Computed values

| Compound | Space group | Functional | Result |
|---|---|---|---|
| Lu2SnO2 | I4/mmm | r2SCAN+rVV10 | ratio of the second-greatest to the greatest of the three principal plasma energies 1 |
| LiPd2Sb | Fm-3m | r²SCAN | net magnetic moment 0.00 μB/atom |
| Sn4Br7Cl | Pm | r2SCAN+rVV10 | calculated Kane energy of the transition across the least direct gap 0.49 eV |
| orthorhombic BeBrCl | Pmm2 | r2SCAN+rVV10 | volume 21.6 Å³/atom |
| orthorhombic Ge5Te3I4 | Imm2 | the learned potential PET-MAD, at its own relaxed structure and not DFT's | volume in a learned potential, at its own relaxed structure 32.44 Å³ per atom; formation energy in a learned potential, at its own relaxed structures -0.136 eV per atom; energy above rivals in a learned potential, at its own relaxed structures 51 meV per atom |
| orthorhombic cadmium zirconate | Pnma | derived from perturbation theory for the dielectric response (r2SCAN) | largest principal refractive index 2.22; largest principal Born charge of Zr 6.18 e |
| LiSnAsTe | Pca21 | PBEsol | volume 28.9 Å³/atom |
| monoclinic TiPbS3 | P21/c | r²SCAN | formation energy -1.15 eV/atom |
| CaZnGe | P63/mmc | r²SCAN | width of the hyperbolic range of photon energy 0.00 eV; chroma C* 8; lightness L* 81; redness a* -3; yellowness b* 7; share of sunlight that a flat surface absorbs 48 % |
| tetragonal HgLi2Cl4 | I-42m | r2SCAN, of the electrons alone, at long wavelengths | birefringence 0.017; refractive index 1.726 |
| tetragonal TaCu2NaSe4 | P-42m | HSE06 | calculated least direct gap 2.67 eV |
| tetragonal Li4P | I41/amd | r²SCAN | net magnetic moment 0.17 μB/atom |